First-principles data

gaseous pentacarbonyliron (Fe(CO)5), C atom (bonded to O and Fe; the higher in binding energy of 2 such; one of 2 alike), isolated, in vacuum / PBEsol ΔSCF on r2SCAN+rVV10 geometries / core-level C 1s binding energy (from the vacuum level, calibrated to one measured line) 294.23 eV / core-level C 1s binding-energy shift (relative to C bonded to 4 H in gaseous CH4) 3.39 eV
bare, unpassivated (110) RuAl, C atom (bonded to O and Ru, and to 2 Ru and Al of the surface; one of 3 alike) of intact adsorbed tricarbonyl(2,3-dimethylbutadiene)ruthenium, adsorbate coverage of 1.00 per nm² / PBEsol ΔSCF on r2SCAN+rVV10 geometries (remark: its lab check passed, but had no case like this; at best metastable, as a reacted form is lower) / core-level C 1s binding energy (from the Fermi level, calibrated to one measured line) 285.58 eV
bare W(110), C atom (in C6H6N; bonded to H and 2 C, and to W of the surface; C-C 1.43 to 1.46 Å, C-surface W 2.49 Å) of the adsorbed product of the step aniline → NHPh* + H* (aniline dissociates at a bond to H), coverage 0.88 per nm² / RPBE ΔSCF on r2SCAN+rVV10 geometries (remark: its lab check passed, but had no case like this; the product may have lower forms) / core-level C 1s binding energy (from the Fermi level, calibrated to one measured line) 284.50 eV
α-cristobalite SiO2(101) slab with single (Q3) silanols at a coverage of 4.9 nm⁻², C atom (in a molecule with no bond to the surface; bonded to H and 2 C; one of 4 alike) of intact adsorbed benzotriazole, adsorbate coverage of 0.61 per nm² / r2SCAN ΔSCF on r2SCAN+rVV10 geometries (remark: its lab check passed, but had no case like this) / core-level C 1s binding energy (from the vacuum level of the adsorbate-free surface, calibrated to one measured line) 290.58 eV
amorphous HfO2 surface at a coverage of 6.7 OH per nm², C atom (bonded to 3 H and N; one of 2 alike) of intact adsorbed HNMe2, adsorbate coverage of 0.84 per nm² / r2SCAN ΔSCF on r2SCAN+rVV10 geometries (remark: its lab check passed, but had no case like this; one small patch, and a learned potential made the glass) / core-level C 1s binding energy (from the vacuum level of the adsorbate-free surface, calibrated to one measured line) 290.77 eV
bare Mo(110), C atom (in C10H24MoN3; bonded to N and 3 C; one of 2 alike) of reacted Mo(NtBu)2(NMe2)2 (split into C10H24MoN3 (on Mo) and C2H6N (on Mo)), coverage 0.65 per nm² / r2SCAN ΔSCF on r2SCAN+rVV10 geometries (remark: its lab check passed, but had no case like this; other products may be lower) / core-level C 1s binding energy (from the Fermi level, calibrated to one measured line) 286.20 eV
bare Ru(0001) surface, C atom (in C4CrO4; bonded to O and Cr, and to Ru of the surface) of reacted Cr(CO)6 (split into C4CrO4 (on Ru) and 2 × CO (on Ru)), adsorbate coverage of 0.99 per nm² / PBEsol ΔSCF on r2SCAN+rVV10 geometries (remark: its lab check passed, but had no case like this; other products may be lower) / core-level C 1s binding energy (from the Fermi level, calibrated to one measured line) 285.22 eV
β-Si3N4 (0001) facet functionalized with NH2 at 6.0/nm² and NH at 6.0/nm², C atom (in C2H5Zn; bonded to 2 H, C and Zn) of the adsorbed product of the step N-H* + ZnEt2 → N-ZnEt* + C2H6, adsorbate coverage of 0.67 per nm² / r2SCAN ΔSCF on r2SCAN+rVV10 geometries (remark: its lab check passed, but had no case like this; the product may have lower forms) / core-level C 1s binding energy (from the vacuum level of the adsorbate-free surface, calibrated to one measured line) 287.45 eV
(111) surface of iridium with 25% of its fcc hollows occupied by oxygen in a 2×2 superstructure, C atom (in C6H5CoO; bonded to O and Co, and to 3 Ir of the surface) of reacted CoCp(CO)2 (split into C6H5CoO (on Ir) and CO (on Ir)), adsorbate coverage of 0.98 per nm² / RPBE ΔSCF on r2SCAN+rVV10 geometries (remark: its lab check passed, but had no case like this; other products may be lower) / core-level C 1s binding energy (from the Fermi level, calibrated to one measured line) 285.59 eV
bare AlN(10-10), C atom (bonded to 3 H and Ga; one of 2 alike) of intact adsorbed GaMe3, coverage 1.08 per nm² / HSE06 ΔSCF on r2SCAN+rVV10 geometries (remark: its lab check passed, but had no case like this; partly dissociated, with a bond stretched by over 18%; at best metastable, as a reacted form is lower) / core-level C 1s binding energy (from the vacuum level of the adsorbate-free surface, calibrated to one measured line) 288.43 eV
bare Si(100), with buckled dimers (p(2×2)), C atom (bonded to H and 2 C; one of 4 alike) of intact adsorbed MgCp2, coverage 0.85 per nm² / PBEsol ΔSCF on r2SCAN+rVV10 geometries (remark: its lab check passed, but had no case like this; partly dissociated, with a bond stretched by over 18%; less sure, as electrons probably drifted into a level that the hole pulls down) / core-level C 1s binding energy (from the vacuum level of the adsorbate-free surface, calibrated to one measured line) 289.32 eV
clean amorphous InGaZnO4 surface, C atom (bonded to 3 H and C; one of 2 alike) of intact adsorbed ZnEt2, adsorbate coverage of 0.86 per nm² / PBEsol ΔSCF on r2SCAN+rVV10 geometries (remark: its lab check passed, but had no case like this; one small patch, and a learned potential made the glass; at best metastable, as a reacted form is lower) / core-level C 1s binding energy (from the vacuum level of the adsorbate-free surface, calibrated to one measured line) 290.07 eV
bare Al(111) surface, C atom (in C3H9Si; bonded to 3 H and Si; one of 3 alike) of the adsorbed product of the step SiMe3(NMe2) → SiMe3* + NMe2*, adsorbate coverage of 0.91 per nm² / r2SCAN ΔSCF on r2SCAN+rVV10 geometries (remark: its lab check passed, but had no case like this; the product may have lower forms) / core-level C 1s binding energy (from the Fermi level, calibrated to one measured line) 283.90 eV
bare α-Al2O3(0001), C atom (in C2H5Al; bonded to 2 H, C and Al) of reacted AlEt3 (split into C2H5Al (on O) and 2 × C2H5 (on Al)), coverage 0.73 per nm² / r2SCAN ΔSCF on r2SCAN+rVV10 geometries (remark: its lab check passed, but had no case like this; other products may be lower) / core-level C 1s binding energy (from the vacuum level of the adsorbate-free surface, calibrated to one measured line) 288.08 eV
hydroxyl-covered monoclinic ZrO2(-111) with a bridging OH density of 4.5 × 10¹⁴ cm⁻², C atom (bonded to 3 H and Si; one of 6 alike) of intact adsorbed SiMe3(NHSiMe3), adsorbate coverage of 0.75 per nm² / r2SCAN ΔSCF on r2SCAN+rVV10 geometries (remark: its lab check passed, but had no case like this; a bond of the surface opens) / core-level C 1s binding energy (from the vacuum level of the adsorbate-free surface, calibrated to one measured line) 289.20 eV
adsorbate-free cubic-phase TaN(100) with structural distortion, C atom (bonded to H and 2 C, and to Ta of the surface; C-C 1.44 to 1.52 Å, C-surface Ta 2.37 Å; one of 4 alike) of intact adsorbed aniline, adsorbate coverage of 0.65 per nm² / RPBE ΔSCF on r2SCAN+rVV10 geometries (remark: its lab check passed, but had no case like this; the thin slab distorts; the surface is metastable, as it has a lower form; the slab is probably too thin, so it may be 0.4 eV off) / core-level C 1s binding energy (from the Fermi level, calibrated to one measured line) 284.37 eV
gaseous trimethylaluminium dimer (Al2Me6), C atom (bonded to 3 H and Al; one of 4 alike), isolated, in vacuum / PBEsol ΔSCF on r2SCAN+rVV10 geometries (remark: its lab check passed, but lacked some of these elements) / core-level C 1s binding energy (from the vacuum level, calibrated to one measured line) 289.28 eV / core-level C 1s binding-energy shift (relative to C bonded to 4 H in gaseous CH4) -1.56 eV